La2Mn2O7 in Fd-3m / LDA+U (remark: doubtful) / hole mass (harmonic mean over directions) 1.936 m_e